Calculated properties

Y₂PbTe₄ [C2/m] | MACE-MPA-0 (machine-learned potential) | V/N 37.1 Å3/atom